Within r²SCAN, WCu$_{2}$Al$_{8}$ in C2/m is found to have a mean Cu-site bond distance (CN = 11) of 2.696 Å.
Within r²SCAN, CuAuIn$_{3}$ in P2/m is found to have a mean Cu-site bond distance (CN = 11) of 2.977 Å.